Simulation summary

According to derived from AMSET without the carriers' screening of phonons (r2SCAN's bands fitted to HSE06's, with spin-orbit coupling), and from the phonons' Boltzmann equation (r2SCAN+rVV10), Bi2Se2S [Pnma] has a peak p-type ZT at 600 K with the lattice thermal conductivity scaled from 300 K of 0.266.